DFT results

With PBE, we obtain for NiAl(001) surface in P213, cubic (6.9 Å thick layer) a density of states within about 0.2 eV of the Fermi level of 0.499 states/eV per atom.